Computed values

formula & case & theory & remark & result \\
\hline
a-SiO$_2$ functionalized with OH at 4.1 groups/nm² & C atom (in CH3; bonded to 3 H, and to O of the surface) of reacted CH2 (turned into CH3 (with H from the slab, on O)), coverage 0.69 per nm² & HSE06 ΔSCF on r²SCAN+rVV10 geometries & not checked against measurements; one small patch, and a learned potential made the glass; the surface is metastable, as it has a lower form; other products may be lower & core-level C 1s binding-energy shift (relative to C bonded to 4 H in gaseous CH4) 1.65 eV \\
hydroxylated (-111) surface of monoclinic HfO$_2$ with 2.3 terminal and 2.3 bridging OH groups per nm² & C atom (bonded to H, 2 C and Mg, and to Hf of the surface) of intact adsorbed MgCp2, coverage 0.76 per nm² & PBEsol ΔSCF on r²SCAN+rVV10 geometries & not checked against measurements; partly dissociated, with a bond stretched by over 18% & core-level C 1s binding-energy shift (relative to C bonded to H, 2 C and Mg in gaseous MgCp2) -1.51 eV \\